First-principles data

According to HSEsol, monoclinic SnSi2O6 (C2) (constrained to the Si2GeO6 lattice) has a calculated minimum direct band gap of 5.254 eV.